[r²SCAN] orthorhombic Mn2PtB2 in Cmmm: average volume per atom = 10.7 Å³/atom
[r²SCAN] cubic zinc tungstate in P-43m, (100) surface plane (remark: may be polar): surface formation energy = 2.56 J/m^2
[r²SCAN] GaAl2As3 in Cc: density = 4.22 g/cm³, formation energy with respect to competing phases = 3 meV/atom, atomization energy per atom = 3.67 eV atom⁻¹
[r²SCAN+rVV10] MgAl2GeSb4 in I-42m: density = 4.41 g/cm³, formation energy with respect to competing phases = 52 meV/atom, atomization energy per atom = 3.24 eV atom⁻¹
[r²SCAN+rVV10] NaBiTeS in R3m: average volume per atom = 27.7 Å³/atom
[r²SCAN] cubic ZrCu2Cd in Fm-3m: calculated energy gap = 0.00 eV
[r²SCAN+U] monoclinic La17GdCu6O36 in C2/m: G-modulus = 54 GPa, elastic modulus = 141 GPa
[HSE06] Sr4As2S in I-42d: calculated direct gap Eg^dir = 2.13 eV, calculated SOC-corrected band gap = 2.05 eV
[r²SCAN] tetragonal Ag2CuSbS4 in I-42m, (110) surface plane: surface formation energy = 0.33 J/m^2
[r²SCAN+rVV10] Hg10GeTcSe4S8 in P1: average volume per atom = 25.7 Å³/atom
[r²SCAN+rVV10] tetragonal CsRh4Pd6Zn4As4 in P4/mmm: E_form = -0.56 eV atom⁻¹
[r²SCAN] orthorhombic K2(NO2)(NO3) in Pmc2_1: STH level depth = 3.08 eV, self-trapping energy EST of a hole = 1.44 eV